Computed values

1. scheelite-type WBaO4, at 6 GPa: HSE03+SOC computed E_g (direct) 6.088 eV
2. ZnBe2Se3 (space group Cc), +2.4% biaxial strain in the (001) plane: DD-r2SCANH computed E_g (direct) 4.239 eV
3. GeAs4STe6 (space group P-3m1): DFT-LDA computed E_g (direct) 0.406 eV
4. ordered PbS0.2Se0.4Te0.4 (space group I4mm): HSE06 hybrid DFT computed E_g (direct) 0.929 eV